{"formula": "Pmc21 MgZnO2 doped with 1.3×10^21 cm^-3 Al on Mg sites (6.25% substitution)", "case": "ordered alloy, periodic array of neutral dopants, at the undoped r2SCAN lattice, no spin-orbit coupling", "xc": "r2SCAN", "remark": "the same calculation in HSE06 missed its lab check", "calculated ΔEg on doping (host-like band edges) [eV]": -0.054}
{"formula": "amorphous gallium-zinc oxide (1:2 Ga:Zn)", "case": "Zn atom (neighbours O at 1.98, 2.09 and 2.10 Å; H at 1.75 Å; nearest metal Ga at 2.74 Å; 1.68 Å from the defect) at an O vacancy holding one H (charge 0; as H on metal; the missing O was bonded to 2 Ga and 1 Zn; nearest metals Zn at 1.7 Å, Ga at 2.1 Å, Ga at 2.1 Å, Ga at 3.4 Å and Zn at 3.4 Å)", "xc": "HSE06 on r2SCAN geometries", "remark": "a learned potential made the glass; it may ionize in a larger cell; this form is never the stable one in HSE06", "local s spin magnetization inside the PAW sphere [electrons]": 0.011, "atomic p spin population (PAW sphere) [electrons]": 0.015, "local d spin magnetization in the PAW sphere [electrons]": 0.013}
{"formula": "third intermediate in the aqueous cleavage of the Si-O bond of SiF3-OSn(OH)3 (a cluster model of a silicate of Sn) by H3PO4", "case": "3 further explicit waters, etchant at 1 mol/L, associative path; at this point: adduct", "xc": "B3LYP-D4/C-PCM", "silicon–oxygen separation along the bond to the leaving group [Å]": 1.819}
{"formula": "splitting of Ru(CO)5* into Ru(CO)4* and CO* on the (0001) face of ruthenium with preadsorbed oxygen at 10.1 × 10¹⁴ cm⁻²", "case": "1.59 nm² cell", "xc": "rev-vdW-DF2", "remark": "this method missed its lab check on clean surfaces' barriers; the top lies below the separated reactants or products", "apparent activation energy relative to the gas-phase reactant [eV]": -2.16, "transition-state energy relative to that on the clean surface, both referenced to the gas phase [eV]": 2.35}
{"formula": "gaseous SnMe3(dmp)", "case": "name: (3-dimethylaminopropyl)trimethyltin", "xc": "binary-encounter-Bethe (BEB) theory on G0W0 levels//ωB97X-D3(BJ)", "remark": "this method missed its lab check", "σ_max (total electron-impact ionization) [Å²]": 31.9}
{"formula": "In-Ga-Zn oxide (amorphous, 5:1:3 metal atomic ratio)", "case": "O atom (bonded to 3 In; 3.19 Å from the defect) at an O vacancy (charge 0; the missing O was bonded to 4 In; nearest metals In at 1.8 Å, In at 1.9 Å, In at 1.9 Å, In at 3.6 Å and In at 3.7 Å)", "xc": "r2SCAN", "remark": "not checked against measurements; a learned potential made the glass; with the core hole its sign may differ", "initial-state contribution to the O 1s binding energy shift from the average over O atoms in the defect-free film [eV]": -0.35, "O 1s binding energy shift without final-state effects, relative to the same atom in the absence of the defect [eV]": 0.05}
{"formula": "BN", "sg": "F-43m", "case": "vacancy of B, net spin 3 μB at charge 0 and 2 μB at charge -1", "xc": "DD-r2SCAN", "mass-weighted lattice relaxation ΔQ between the 0 and -1 charge states [amu^½ Å]": 0.56, "maximum atomic displacement between charge states 0 and -1 [Å]": 0.06}
{"formula": "beryllium telluride (BeTe)", "sg": "F-43m", "case": "cleavage along the (111) plane, cut between atomic planes 2.45 Å apart, with Be outermost on one side and Te on the other", "xc": "r2SCAN", "remark": "may depend on the slab's thickness", "unrelaxed cleavage energy at full separation [J/m²]": 2.580}
{"formula": "bilayer of SnSSe (Se-Sn-S from the bottom) on GaSe with its upper layer shifted 7/12 of the cell's long diagonal from AbbA AbC stacking", "case": "sites lettered from the bottom, anions in capitals, strained to a common lattice, AbbA BcA is at 1/3", "xc": "r2SCAN+rVV10", "remark": "not checked against measurements", "relative energy (AbbA BcA stacking taken as zero) [meV per unit cell]": 11.18, "distance from the top atomic plane of the lower layer to the bottom atomic plane of the upper layer [Å]": 3.329, "ΔV (top vacuum − bottom vacuum) [mV]": -320.0}
{"formula": "the aqueous cleavage of the Si-O bond of Si(OH)3-OAl(OH)3⁻ (a cluster model of a silicate of Al) by water (helped by H3PO4)", "case": "3 further explicit waters, etchant at 1 mol/L, associative path", "xc": "r2SCAN-D4/SMD//B3LYP-D4", "remark": "this method missed its lab check; the change with temperature is unreliable; the metal has fewer neighbors than in many solids, so may react far more easily than its film; the metal may hold too few waters; forms with a further bridge, which can be much lower, were left out", "log10 of the Eyring rate constant per bond (s⁻¹) at 80 °C and 1 M etchant": 2.6, "log10 of the Eyring rate constant per bond (s⁻¹) at 160 °C and 1 M etchant": 3.6}
{"formula": "a Ge dangling bond (backed by three O) near the interface of nitrided GeO2 on Ge(001)", "case": "5.1 Å into the amorphous GeO2 from interface 1, total charge 0, reaction: Ge• + HF → Ge-F + H", "xc": "RPBE", "remark": "one path at one site in one model; not checked against measurements", "reaction energy at infinite separation of reactants and products [eV]": 1.12}
{"formula": "In-Ga-Zn oxide (amorphous, 4:1:1 metal atomic ratio)", "case": "In atom (bonded to 6 O; to 5 O without the defect; 3.92 Å from the defect) at an O vacancy holding one H (charge -1; as H on metal; the missing O was bonded to 4 In; nearest metals In at 1.9 Å, In at 1.9 Å, In at 2.2 Å, In at 2.7 Å and In at 3.9 Å)", "xc": "r2SCAN", "remark": "not checked against measurements; a learned potential made the glass; it may ionize in a larger cell; metals trap two of the electrons, and in HSE06 such forms are almost never as stable as charge +1; without the cell's charged background, about 0.2 eV higher per unit of positive charge; with the core hole its sign may differ", "initial-state contribution to the In 1s binding energy shift from the average over In atoms in the defect-free film [eV]": -0.09, "In 1s binding energy shift without final-state effects, relative to the same atom in the absence of the defect [eV]": -0.19}
{"formula": "decomposition of surface-bound Pt(CH2CHCH2)2 to surface-bound Pt(CH2CHCH2)(CH2CHCH) and H on Si-terminated PtSi(011) (b < a < c) bearing an I precoverage of 5.7 per nm²", "case": "1.58 nm² cell", "xc": "optB88-vdW//rev-vdW-DF2", "remark": "the same calculation in rev-vdW-DF2 missed its lab check on clean surfaces' barriers; only an estimate, as no saddle converged", "apparent activation energy relative to the gas-phase reactant [eV]": 0.41, "transition-state energy relative to that on the clean surface, both referenced to the gas phase [eV]": 3.31}
{"formula": "SiBr2I(ads) on the mixed Mo–Si termination of tetragonal MoSi2(110)", "xc": "RPBE//rev-vdW-DF2", "remark": "the same calculation in rev-vdW-DF2 missed its lab check", "ΔEf [HBr(g)/SiH4(g)/HI(g)/H2(g) reference] [eV]": -3.20}
{"formula": "bare Rh(111) slab", "case": "surface Rh atom (bonded to H and 9 Rh; level with the adsorbate-free surface's top heavy atom; one of 3 alike) beside the adsorbed product of the step H2O → OH* + H* (H2O dissociates at a bond to H), coverage 1.01 per nm²", "xc": "RPBE ΔSCF on r2SCAN+rVV10 geometries", "remark": "the product may have lower forms", "Rh 3d5/2 binding energy (referenced to the Fermi level, calibrated to one measured line) [eV]": 306.81, "XPS chemical shift of Rh 3d5/2 from the substrate component [eV]": -0.41}
{"formula": "Si–N bond cleavage in the silicon nitride cluster model Si(OH)3-NHSi(OH)3 by HF with HCl in aqueous solution", "case": "3 further explicit waters, etchant at 1 mol/L, its parts already together, associative path", "xc": "ωB97M-V/SMD//B3LYP-D4", "remark": "this method missed its lab check; ωB97M-V's Si-N barriers are far below those from measured etch rates", "effective activation Gibbs energy at 25 °C (maximum rise above the lowest preceding minimum, reactants included) [kJ mol⁻¹]": 14.8, "log10 k (Eyring, per bond, k in s⁻¹, 25 °C, 1 M preassociated etchant)": 10.2}
{"formula": "gas-phase ion-pair formation e⁻ + BMe2(tBu) → BMe(tBu)⁺ + CH3⁻ + e⁻", "xc": "r2SCAN-D4//ωB97X-D3(BJ)", "remark": "not checked against measurements", "thermodynamic threshold energy at 0 K [eV]": 10.04}
{"formula": "the transition state of the gas-phase protolysis MoCp2Cl2 + HI → MoCp2ClI + HCl", "case": "singlet path", "xc": "ωB97X-D3(BJ)", "remark": "spin-contaminated", "magnitude of ν_imag [cm⁻¹]": 35, "q_Hirshfeld (first reactant fragment) [e]": 0.49, "absolute net spin population of the first-reactant fragment": 0.01}
{"formula": "rutile (titanium dioxide)", "case": "hafnium dopant on a titanium site (Hf_Ti)", "xc": "r2SCAN", "remark": "this charge state isn't settled", "net atomic charge of Hf from Bader analysis, defect charge state +2 [e]": 2.73}
{"formula": "tetragonal rutile tin dioxide", "case": "gallium dopant on a tin site neighboring an antimony dopant on a tin site (Ga_Sn–Sb_Sn), charge +1, spin 1/2, about Cs symmetry, nucleus: Sn with 6 O at 2.07 Å, 4.66 Å from the atom with the most spin", "xc": "PBEsol on HSE06 geometries", "remark": "the isotropic part lacks core polarization", "Fermi contact term of the ¹¹⁹Sn hyperfine interaction [MHz]": 32.4, "axial component b of the tin-119 hyperfine tensor (A∥ = A_iso + 2b) [MHz]": 0.48}
{"formula": "gaseous IO", "case": "name: iodine monoxide", "xc": "binary-encounter-Bethe (BEB) theory on G0W0 levels//ωB97X-D3(BJ)", "remark": "not checked against measurements", "rate coefficient for ionization by electron impact (Maxwell–Boltzmann distribution, k_BT_e = 2 eV) [m³/s]": 1.9e-16, "rate coefficient for ionization by electron impact (Maxwell–Boltzmann distribution, k_BT_e = 3 eV) [m³/s]": 1.5e-15, "rate coefficient for ionization by electron impact (Maxwell–Boltzmann distribution, k_BT_e = 5 eV) [m³/s]": 9.7e-15, "rate coefficient for ionization by electron impact (Maxwell–Boltzmann distribution, k_BT_e = 10 eV) [m³/s]": 4.8e-14}
{"formula": "amorphous In-Ga oxide (In:Ga = 1:2)", "case": "O atom (bonded to 3 In; 3.08 Å from the defect) at an O vacancy holding one H (charge +1; as H on metal; the missing O was bonded to 1 In and 2 Ga; nearest metals Ga at 1.7 Å, In at 2.2 Å, Ga at 2.4 Å, In at 3.2 Å and Ga at 3.6 Å)", "xc": "r2SCAN", "remark": "not checked against measurements; a learned potential made the glass; without the cell's charged background, about 0.2 eV higher per unit of positive charge; with the core hole its sign may differ", "initial-state contribution to the O 1s binding energy shift from the average over O atoms in the defect-free film [eV]": -0.50, "O 1s binding energy shift without final-state effects, relative to the same atom in the absence of the defect [eV]": 0.03}
{"formula": "In-Ga-Zn oxide (amorphous, 1:4:1 metal atomic ratio)", "case": "In atom (neighbours O at 2.07, 2.17, 2.27, 2.32 and 2.46 Å; H at 1.75 Å; nearest metal Ga at 2.98 Å; 1.75 Å from the defect) at interstitial H (charge -1; as H on metal; nearest metals In at 1.7 Å, Ga at 2.6 Å, In at 2.7 Å, Ga at 2.8 Å and Zn at 2.8 Å)", "xc": "HSE06 on r2SCAN geometries", "remark": "such values missed their lab check, which had only other elements; a learned potential made the glass; usually not the lowest form at this charge", "¹¹⁵In nuclear quadrupole coupling constant (C_Q) [MHz]": -295, "quadrupole asymmetry parameter η": 0.86}
{"formula": "diamond cubic Si", "sg": "Fd-3m", "case": "Bi on Si's site next to interstitial Si, net spin 1 μB at charge 0 and 0 μB at charge -1", "xc": "r2SCAN", "remark": "it has rearranged away from the named sites; such values missed their lab check", "spectral width of the emission at T = 0 K (e⁻ capture, initial q = 0) [eV]": 0.05, "PL FWHM (0 K, hole capture, initial charge -1) [eV]": 0.06}
{"formula": "clean (0001) surface of β-Si3N4", "case": "Si atom (bonded to 3 H and N) of intact adsorbed SiH3(NiPr2), coverage 0.67 per nm²", "xc": "HSE06 ΔSCF on r2SCAN+rVV10 geometries", "remark": "not checked against measurements; the surface is metastable, as it has a lower form; at best metastable, as a reacted form is lower", "Si 2p3/2 BE shift from the gas-phase SiH3(NiPr2) value for Si with bonds to 3 H and N [eV]": 1.30}
{"formula": "amorphous indium-zinc oxide (5:1 In:Zn)", "case": "O atom (bonded to 3 In and 1 Zn; 2.25 Å from the defect) at interstitial H (charge -1; as H on metal; nearest metals In at 1.7 Å, In at 2.5 Å, In at 3.1 Å, In at 3.3 Å and In at 3.4 Å)", "xc": "LAK on r2SCAN geometries", "remark": "such values missed their lab check; a learned potential made the glass; usually not the lowest form at this charge; includes a lasting rearrangement of the glass", "¹⁷O quadrupole coupling constant (C_Q) [MHz]": 3.68}
{"formula": "Ge(111) with a full monolayer of H in on-top sites", "case": "band of the antisymmetric C-H stretch of CH3 bonded to N (the lower in wavenumber of 2 such; 9 modes per cell) at the reacting site after the step Ge-H* + Hf(NMe2)4 → Ge-Hf(NMe2)3* + HNMe2, 1.2 nm² cell", "xc": "r2SCAN+rVV10", "remark": "not checked against measurements; the product may have lower forms", "out-of-plane IR intensity per cell [km/mol]": 120}
{"formula": "alpha-quartz germanium dioxide", "case": "aluminum dopant on a germanium site neighboring a silicon dopant on a germanium site (Al_Ge–Si_Ge), charge 0, spin 1/2, about C1 symmetry, nucleus: Al with 4 O at 1.70 to 1.87 Å, part of the defect, 1.87 Å from the atom with the most spin", "xc": "PBEsol on HSE06 geometries", "remark": "HSE06, which gave the structure, may spread the hole too far", "²⁷Al CQ [MHz]": 13.4, "atomic spin population (Voronoi partitioning) [electrons]": -0.010}
{"formula": "adsorbate-free β-Ga2O3(010)", "case": "reaction H2 → H* + H* (dissociative adsorption), 1.37 nm² cell", "xc": "RPBE//r2SCAN+rVV10", "remark": "r2SCAN+rVV10 missed its lab check on barriers; a product with both H on O may be much lower", "reverse barrier [eV]": 0.81}
{"formula": "H_ad–Ru_W complex, free-standing 2H-phase WS2 single layer", "xc": "rev-vdW-DF2", "remark": "not checked against measurements", "binding energy Eb (neutral pair from neutral constituents, positive = bound) [eV]": 1.60}
{"formula": "monoclinic ZrO2", "sg": "P21/c", "case": "Ta on Zr's site next to a vacancy of O, charge 0, spin 1/2, on the O site with 4 Zr at a mean 2.21 Å, about C1 symmetry, nucleus: Zr with 7 O at 2.05 to 2.27 Å, 3.42 Å from the atom with the most spin", "xc": "PBEsol on HSE06 geometries", "remark": "hardly checked against measurements for such a metal; the isotropic part is numerically unsure by about 3 MHz; the isotropic part lacks core polarization", "isotropic hyperfine parameter a for zirconium-91 [MHz]": -7.69}
{"formula": "cubic Y2O3", "sg": "Ia-3", "case": "N on O's site next to Si on Y's site, charge -1, spin 1/2, on the Y site with 6 O at a mean 2.28 Å, about C1 symmetry, nucleus: O with 1 Si at 1.69 Å and 3 Y at 2.50 to 2.78 Å, 2.62 Å from the atom with the most spin", "xc": "HSE06", "remark": "this charge is never the stable one", "isotropic ¹⁷O HFCC [MHz]": -33.5, "anisotropic ¹⁷O hyperfine coupling constant b (A∥ = a + 2b) [MHz]": -2.01, "¹⁷O nuclear quadrupole coupling e²Qq/h [MHz]": -4.19, "η": 0.25, "atomic spin population (Voronoi partitioning) [electrons]": 0.051, "integrated s spin density inside the atomic PAW sphere [electrons]": 0.004}